Within MACE-MPA-0 (machine-learned potential), tetragonal Sr4PbTe5 (I4/m) (remark: without LO-TO splitting) is found to have a highest phonon wavenumber at q = 0 (without LO–TO splitting) of 117 cm⁻¹.
Within r²SCAN, orthorhombic yttrium sulfide (Fddd) is found to have a crystallographic density Dx of 3.490 g/cm3, an average nearest-neighbor distance of 2.723 Å, a unit cell dimension a of 7.960 Å, a cell parameter along the b axis of 11.10 Å, a lattice parameter c of 23.60 Å and an average distance from the Y site to its 6 nearest neighbors of 2.746 Å. In experiments on Y2S3 (monoclinic, P21/m), the density is 3.87 g/cm³ (theoretical density).